First-principles data

LAK on r²SCAN geometries gives an O atom (bonded to 2 Ga and 1 Zn; 2.80 Å from the defect) at an O vacancy holding one H (charge +1; as H on metal; the missing O was bonded to 2 Ga and 1 Zn; nearest metals Ga at 2.1 Å, Zn at 2.4 Å, Ga at 2.5 Å, Ga at 2.6 Å and Zn at 3.2 Å) in non-crystalline Ga-Zn oxide of metal composition Ga:Zn = 2:1 (remark: such values missed their lab check; a learned potential made the glass) a nuclear quadrupole coupling constant C_Q of ¹⁷O of 5.47 MHz.
PBEsol predicts that the band of the symmetric C-H stretch of CH3 bonded to C (3 modes per cell) at the reacting site after the step N-H* + Hf(NEtMe)4 → N-Hf(NEtMe)3* + HNEtMe on NH₂/H-terminated Si(100)-(2×1) (one of each per dimer, all NH₂ on the same side of the dimer row) (in-plane cell area of 1.2 nm²) (remark: not checked against measurements; the product may have lower forms) has an infrared intensity per cell for polarization perpendicular to the surface of 18 km/mol.